{"compound": "SiC", "space_group": "Imm2", "method": "PET-OMat-S+D3(BJ) (machine-learned potential)", "mean lattice thermal conductivity at 300 K [W/(m K)]": 242.6, "mean lattice thermal conductivity at 300 K with a single isotope of each element [W/(m K)]": 261.4, "experiment": "SiC (6H, P63mc): thermal conductivity 5 W/(cm K) (300 K)"}
{"compound": "alpha-titanium", "method": "optB88-vdW", "density of states within about 0.4 eV of the Fermi level [states/eV per atom]": 1.343}
{"compound": "BiAgOTe", "space_group": "Cmme", "system": "under 1.5 GPa", "method": "MACE-MPA-0 (machine-learned potential)", "lowest optical phonon at the zone centre (negative if imaginary) [cm⁻¹]": -40.27}
{"compound": "chalcopyrite CuGaTe2", "space_group": "I-42d", "system": "+1.5% uniaxial strain along [110]", "method": "PBEsol", "energy relative to the unstrained cell [meV/atom]": 1.345, "uniaxial stress, positive in tension [GPa]": 1.068}
{"compound": "Pd-Ni-Zn compound PdNi4Zn5", "space_group": "P4/mmm", "method": "r2SCAN", "density of states within about 0.2 eV of the Fermi level [states/eV per atom]": 0.350}
{"compound": "Mo3Cr", "space_group": "Immm", "system": "+2% biaxial strain in the (001) plane", "method": "WC", "density of states within about 0.2 eV of the Fermi level [states/eV per atom]": 0.728, "mean Fermi velocity [10⁵ m/s]": 5.719}
{"compound": "Zr2CoRh", "space_group": "P4/mmm", "method": "r2SCAN", "formation energy [eV/atom]": -0.59}
{"compound": "BiAsSe", "space_group": "C2/m", "system": "under 1 GPa", "method": "r2SCAN+D3(BJ)", "volume [Å³/atom]": 26.8}
{"compound": "elemental selenium", "space_group": "C2/m", "system": "under 1 GPa", "method": "r2SCAN+D3(BJ)", "lattice constant a [Å]": 11.16, "lattice constant b [Å]": 7.811, "lattice constant c [Å]": 5.504, "density [g/cm³]": 4.813, "mean distance to the nearest neighbour [Å]": 2.157, "shortest distance from Se to its first shell of neighbours [Å]": 2.155, "experiment": "Se (γ) at ambient pressure: density 4.82 g/cm³"}
{"compound": "aluminium niobate", "space_group": "I4_1md", "method": "PBEsol", "formation energy [eV/atom]": -2.84}
{"compound": "palladium silicide PdSi2", "space_group": "Fm-3m", "method": "LDA", "volume [Å³/atom]": 15.6}
{"compound": "SrHfSi2O7", "space_group": "Cmcm", "method": "r2SCAN+D3(BJ)", "remark": "without LO-TO splitting", "highest zone-center phonon [cm-1]": 1231}
{"compound": "titanium iron nickel silicide TiFeNiSi2", "space_group": "I-4m2", "method": "optPBE-vdW", "elastic constant C33 [GPa]": 305.4, "elastic constant C44 [GPa]": 70.71, "Poisson's ratio (Hill average)": 0.299, "longitudinal speed of sound in a polycrystal [km/s]": 7.030, "transverse speed of sound in a polycrystal [km/s]": 3.762, "elastic Debye temperature [K]": 529.6}
{"compound": "SrN3Br", "space_group": "P2_1/m", "method": "HSE06", "remark": "doubtful", "hole mass (harmonic mean over directions) [m_e]": 1.128}
{"compound": "yttrium indate", "space_group": "Pna2_1", "method": "r2SCAN", "density [g/cm³]": 6.428, "mean distance to the nearest neighbour [Å]": 2.165, "lattice constant a [Å]": 5.803, "lattice constant b [Å]": 5.561, "lattice constant c [Å]": 8.061, "mean distance from the Y site to its 6 nearest neighbours [Å]": 2.334}
{"compound": "yttrium gallium selenide Y3GaSe2", "space_group": "Immm", "method": "PET-OMAD-S (machine-learned potential)", "volume [Å³/atom]": 23.7}
{"compound": "cinnabar mercuric telluride", "system": "-1% biaxial strain parallel to (11-20)", "method": "HSE06", "computed smallest direct gap [eV]": 1.356, "energy relative to the unstrained cell [meV/atom]": 0.991, "mean in-plane stress, positive in tension [GPa]": -0.391, "experiment": "unstrained HgTe (F-43m): band gap 0.0 eV (300 K)"}
{"compound": "YAuCu", "space_group": "I4mm", "method": "r2SCAN", "volume [Å³/atom]": 19.3}
{"compound": "Sr-Mg-In compound SrMg2In", "space_group": "F-43m", "method": "PBEsol", "bulk modulus [GPa]": 34}
{"compound": "Zr-Cr-Au compound ZrCrAu8", "space_group": "P4/m", "method": "PBEsol", "bulk modulus [GPa]": 168}
{"compound": "strontium hafnium oxide Sr6HfO8", "space_group": "Fm-3m", "method": "PET-OMAD-S (machine-learned potential)", "bulk modulus [GPa]": 93}
{"compound": "Ir-Cu-Zn compound Ir2CuZn5", "space_group": "I4/mmm", "method": "MACE-MPA-0 (machine-learned potential)", "remark": "without LO-TO splitting", "highest zone-center phonon [cm-1]": 217}
{"compound": "Bi3In3Cd3SeS2", "space_group": "Cm", "method": "PBEsol", "remark": "without LO-TO splitting", "highest zone-center phonon [cm-1]": 261}
{"compound": "indium gallium aluminum nitride InGaAl2N4", "space_group": "R-3m", "system": "+2% biaxial strain parallel to (0001)", "method": "RS-DDH", "computed smallest direct gap [eV]": 3.465}